Simulation summary

Calculations on SrKP (space group P4/nmm) with LAK yield an onset of the high-absorption region (α ≥ 10/μm) of 2.540 eV, a reflectance R at λ = 589 nm of 22.26 %, a refractive index at 589 nm of 2.786, an extinction coefficient κ (λ = 589 nm) of 0.031, a refractive index at 193 nm of 0.840 and an extinction coefficient κ (λ = 193 nm) of 1.300.
With DFT-PBEsol, we obtain for CuEuTeF (space group P4/nmm) (remark: doubtful) a directionally averaged hole effective mass (harmonic mean) of 2.900 m₀.
With r2SCAN+rVV10, we obtain for WOBr2I2 (space group P1) an average volume per atom of 28.9 Å³/atom.
With SevenNet-l3i5 (machine-learned potential), we obtain for Al2GaIn3P6 (space group C222) an isotropic shear modulus μ (Hill approximation) of 37.82 GPa, a Hill Young's modulus EH of 95.02 GPa, a polycrystalline Poisson's ratio ν (Hill average) of 0.256, an empirically predicted hardness HV of 5.710 GPa, a longitudinal wave speed cL in a polycrystal of 5.483 km/s and a transverse wave speed cT in a polycrystalline solid of 3.139 km/s.
Calculations on Ni2Pt2Co3Fe (space group P-4m2) (under 4 GPa pressure) with DFT-HSE06 yield a mean density of states in a window of roughly ±0.2 eV centred on EF of 0.285 states/eV per atom, a spin polarization P close to the Fermi level of -30.80 % and a highest spin moment of any atom of 3.438 Bohr magnetons.
Calculations on SeO3 (space group P-421c) with evGW0@r2SCAN yield a calculated bandgap energy of 5.94 eV.
With DFT-HSE06, we obtain for WPdNi6 (space group P4/mmm) a calculated bandgap energy of 0.00 eV.
Calculations on WC-type VC with DFT-r2SCAN yield a mean density of states in a window of roughly ±0.2 eV centred on EF of 0.353 states/eV per atom, a mean Fermi velocity ⟨vF⟩ of 3.734 10⁵ m/s, a spin polarization P close to the Fermi level of 8.75 %, an isotropic shear modulus μ (Hill approximation) of 161.0 GPa, a Hill Young's modulus EH of 407.2 GPa and a C11 of 495.8 GPa. In experiments on VC (Fm-3m), the shear modulus is 163 GPa (polycrystal, 298 K). In experiments on VC (cubic, Fm-3m), the Young's modulus is 430 GPa.